Simulation summary

When the gas-phase reaction ScCl2(NEt2) → ScCl2 + NEt2 is calculated with PBE0-D3(BJ), the Sc-N distance to the leaving ligand in the reactant is 1.947 Å, the total Wiberg-Mayer bond order to the leaving ligand is 0.94, the relaxed force constant of the bond that breaks is 287 N/m, the Bader charge on the leaving ligand in the reactant is -0.52 e and the electronic dissociation energy to unrelaxed fragments is 382 kJ/mol.